hexagonal Tc2La2Cl in P6_3/mmc, no. 194
functional: r²SCAN+rVV10
bulk resistivity times mean free path along the axis where the product is largest: 391 ×10⁻¹⁶ Ω m²

triclinic Pt6Ni2Co in P-1, no. 2
functional: r2SCAN
bulk resistivity times mean free path along the axis where the product is largest: 11.3 ×10⁻¹⁶ Ω m²
spin polarization P of the electric current: 25 %

tetragonal OsRuAcSi2 in I-4m2, no. 119
functional: r2SCAN
bulk resistivity times mean free path along the axis where the product is largest: 29.5 ×10⁻¹⁶ Ω m²

Sr5Ga2Sn5 in C2/m
functional: r2SCAN
bulk resistivity times mean free path along the axis where the product is largest: 150 ×10⁻¹⁶ Ω m²

orthorhombic AlGa5Mn6 in Cmmm, no. 65
functional: r2SCAN
bulk resistivity times mean free path along the axis where the product is largest: 28.7 ×10⁻¹⁶ Ω m²

orthorhombic Pt2LaGe in Pnma, no. 62
functional: r2SCAN
bulk resistivity times mean free path along the axis where the product is largest: 59.6 ×10⁻¹⁶ Ω m²

trigonal AlFe8Nb3 in P3m1, no. 156
functional: r2SCAN
bulk resistivity times mean free path along the axis where the product is largest: 20.4 ×10⁻¹⁶ Ω m²
spin polarization P of the electric current: -18 %

tetragonal PdIr2YB in P4/mmm, no. 123
functional: r2SCAN
bulk resistivity times mean free path along the axis where the product is largest: 53.6 ×10⁻¹⁶ Ω m²